[PET-OMAD-S (machine-learned potential)] V₂Nb₂Sr₅O₁₅ (P3m1) (remark: doubtful: the cell and its end members may not have kept one structure): ΔH_mix relative to Sr₅Nb₄O₁₅ (P3̄m1) and Sr₅V₄O₁₅ (P3̄m1) = 7.48 meV per atom